crystal, space group, system, method, remark, result
orthorhombic CuC₂N₃, #63, +3.6% shear strain between [001] and [100], PET-MAD-S 1.6+D3(BJ) (machine-learned potential), -, energy relative to the unstrained cell 0.147 meV/atom; shear stress 0.090 GPa
C10H12O8, P-1, at 3 GPa, rVV10, doubtful, electron effective mass 4.31 m_e
hexagonal Zr₂AlO, #194, -, DFT-PBEsol, -, volume 15.7 Å³/atom
Ta12IrRh3, Fm-3, -, OFR2, -, calculated band gap 0.00 eV